DFT results

* GeSi3 in Pmmn: WC calculated min. direct gap 0.582 eV
* tetragonal InAlS2 in #140, (100) facet, 7.8 Å slab: DFT (PBEsol) calculated energy band gap 0.00 eV
* Y2ZnAl in Amm2, neutral Y interstitial, 24-atom cell, from the pure elements: BEEF-vdW (remark: doubtful: it includes the strain energy of another functional's geometry) energy of formation 2.29 eV
* tetragonal MgPt2 in #141, Pb_{Mg}, 1/8 substitution: DFT-LDA mean density of states in a window of roughly ±0.4 eV centred on E_F 0.456 states/eV per atom
* orthorhombic Mn5Fe in #65: MEAM (force field) (remark: without LO-TO splitting) highest Γ-point phonon frequency 202 cm⁻¹
* La5As2P2Sb in C2/m: MACE-MPA-0 (machine-learned potential) ΔH_f -1.50 eV/atom
* Ba2AuP in R-3m, neutral P vacancy, 28-atom cell: DFT (PBEsol) (remark: doubtful) cell spin magnetic moment 1.003 μB
* monoclinic Mg3Pb3S4Se2 in #5, Se_{S}^× (3-fold site), pure-element reservoirs, 36-atom supercell: DFT (PBEsol) energy of formation 0.23 eV
* TiVRu4Ni2 in Cmmm: DFT (PBEsol) mean density of states in a window of roughly ±0.4 eV centred on E_F 0.891 states/eV per atom, mixing energy relative to VRu2Ni and TiRu2Ni in the P4/mmm structure -3.371 meV atom⁻¹
* HfNbTi2O8 in Immm, neutral O vacancy (next to 1 Nb and 2 Ti), 36-atom cell: r²SCAN+rVV10 mean density of states in a window of roughly ±0.4 eV centred on E_F 0.318 states/eV per atom, spin polarisation near the Fermi level 53.57 %, cell spin magnetic moment 2.973 μB, maximum local spin moment 0.320 μB
* hexagonal Ni2Ge in #194, Bi_{Ge}, 1/12 substitution: DFT (PBEsol) substitution energy E_sub 2.26 eV
* trigonal TaSi2 in #151, Bi_{Ta}, 1/9 substitution: LAK mean density of states in a window of roughly ±0.4 eV centred on E_F 0.289 states/eV per atom
* TaSn2SSe5 in Cm: HSE06+D3(BJ) calculated energy band gap 0.00 eV
* Ga2BAs3 in I-4m2, (100) surface, 7.5 Å film: HISS calculated min. direct gap 1.630 eV
* RhCo2Ni2Al5 in P4/mmm, (101) surface, 8.4 Å film: DFT (PBEsol) surface formation energy 2.72 J/m²
* rhombohedral Cs2K3CuBi2 in #160: PBEsol+D3(BJ) calculated energy band gap 0.75 eV
* tetragonal ZrTi2Fe3 in #123: r2SCAN meta-GGA unit-cell parameter a 3.007 Å, c-axis length 9.076 Å
* tetragonal CrIr5 in #123, Ru_{Ir} (site 2 of 3), 1/45 substitution: r²SCAN+rVV10 mean density of states in a window of roughly ±0.4 eV centred on E_F 0.883 states/eV per atom
* Ir3Zn7 in C2/m, (100) surface, 13.3 Å film: DFT (PBEsol) work function φ 4.87 eV
* triclinic NaLaS2O8 in #2, Sr_{La}, 1/4 substitution: SevenNet-0 (machine-learned potential) substitution energy E_sub 2.76 eV
* MgCd2ZnSe4 in P3m1: SevenNet-l3i5 (machine-learned potential) (remark: without LO-TO splitting) highest Γ-point phonon frequency 270 cm⁻¹
* W3AlO8 in P-1: mBEEF mean density of states in a window of roughly ±0.4 eV centred on E_F 0.329 states/eV per atom
* tetragonal AgZn4 in #139, (101) facet, 8.2 Å slab: GAM (remark: doubtful: it includes the strain energy of another functional's geometry) surface formation energy 0.89 J/m²
* rhombohedral KBiSSe in #160, S_{Se}^×, periodic cell with 28 atoms: DD-RSH-CAM calculated largest gap near E_F 2.045 eV, calculated energy of the lowest unoccupied state relative to the highest occupied state 2.045 eV
* triclinic ZrS2IBr in #2: PET-OMAD-S+D3(BJ) (machine-learned potential) ΔH_f -1.36 eV/atom
* Ge4C, slab model of the (11-20) surface, ~7 Å thick ({110} of the parent cubic lattice): DFT (PBEsol) unit-cell parameter a 6.432 Å, lattice constant b 15.51 Å, average nearest-neighbour interatomic distance 2.146 Å, thickness d from the bottommost to the topmost atom 6.706 Å
* V4Rh in C2/m: HISS mean density of states in a window of roughly ±0.2 eV centred on E_F 0.502 states/eV per atom
* LaYAgZn in P4mm, (110) surface, 10.2 Å film: EV93 work function φ 2.75 eV
* cubic Sb4SiSe8 in #216: MN15-L strong-absorption edge at α = 10 × 10⁴ cm⁻¹ 1.800 eV, reflectivity at 589 nm 37.72 %, refractive index at 589 nm 4.093, Im(ñ) at 589 nm 0.591, refractive index at 193 nm 1.246, Im(ñ) at 193 nm 1.727
* rhombohedral CaNiO3 in #167, (11-20) facet, 10.6 Å slab: HSE06 hybrid DFT E_vac − E_VBM 7.45 eV
* Y6PdCu5 in Cmmm: r2SCAN meta-GGA mean density of states in a window of roughly ±0.4 eV centred on E_F 0.634 states/eV per atom
* TaNb2WSe8 in Imm2, neutral W-on-Nb antisite, 24-atom cell: HSE06+D3(BJ) (remark: doubtful: the cell's symmetry or starting geometry may have kept it from a lower structure) mean density of states in a window of roughly ±0.4 eV centred on E_F 0.368 states/eV per atom